Crystal & System & Method & Remark & Adsorption free energy in the harmonic approximation at 200 °C and 10 Pa [eV] & Adsorption free energy in the harmonic approximation at 300 °C and 10 Pa [eV] & Adsorption free energy in the harmonic approximation at 400 °C and 10 Pa [eV] \\
\hline
Ni(111) with adsorbed HCl & - & r²SCAN+rVV10//rev-vdW-DF2 & the same calculation in rev-vdW-DF2 missed its lab check on binding energies & 0.59 & 0.77 & 0.94 \\
Ir(C2H4)2Cp adsorbed on Ir(211) & - & rev-vdW-DF2 & this method missed its lab check on binding energies; some starts fell apart, so it may be short-lived & -2.18 & -1.84 & -1.51 \\
MoO₂Cl adsorbed on the Si-terminated (10-11) surface of hexagonal MoSi₂ & - & optB88-vdW//rev-vdW-DF2 & the same calculation in rev-vdW-DF2 missed its lab check on binding energies & -3.27 & -2.96 & -2.66 \\
Ru(10-11) with adsorbed HN(CH₃)₂ & - & rev-vdW-DF2 & this method missed its lab check on binding energies & -0.23 & 0.02 & 0.27 \\
Hacac/Mo(321) & Hacac: acetylacetone (enol) & RPBE//rev-vdW-DF2 & the same calculation in rev-vdW-DF2 missed its lab check on binding energies & 0.04 & 0.34 & 0.63 \\
surface-bound CH₃NH₂ on IrSi (011) in the b < a < c axis setting, Si-terminated & - & optB88-vdW//rev-vdW-DF2 & the same calculation in rev-vdW-DF2 missed its lab check on binding energies & -0.25 & -0.01 & 0.24 \\
MoF₆ adsorbed on the Si-terminated Mo₅Si₃(110) surface & - & r²SCAN+rVV10//rev-vdW-DF2 & the same calculation in rev-vdW-DF2 missed its lab check on binding energies & -1.11 & -0.88 & -0.66 \\
CH3CHNCH3 adsorbed on Ru/Si-terminated CsCl-type RuSi(110) & - & rev-vdW-DF2 & this method missed its lab check on binding energies & 0.18 & 0.42 & 0.67 \\
SiHF₃* on Ni/Si-terminated NiSi(111) & - & optB88-vdW//rev-vdW-DF2 & the same calculation in rev-vdW-DF2 missed its lab check on binding energies & 0.78 & 1.00 & 1.21 \\
SiF3N(CH3)2 adsorbed on Si-terminated TaSi2(10-12) & - & optB88-vdW//rev-vdW-DF2 & the same calculation in rev-vdW-DF2 missed its lab check on binding energies & 0.67 & 0.94 & 1.20 \\
NO adsorbed on Mo/N-terminated β-Mo2N(001) & - & RPBE//rev-vdW-DF2 & the same calculation in rev-vdW-DF2 missed its lab check on binding energies & -1.54 & -1.27 & -1.01 \\
HCN adsorbed on Hf/N-terminated HfN(100) & - & r²SCAN+rVV10//rev-vdW-DF2 & the same calculation in rev-vdW-DF2 missed its lab check on binding energies; the program warned about an electronic state & -1.00 & -0.75 & -0.50 \\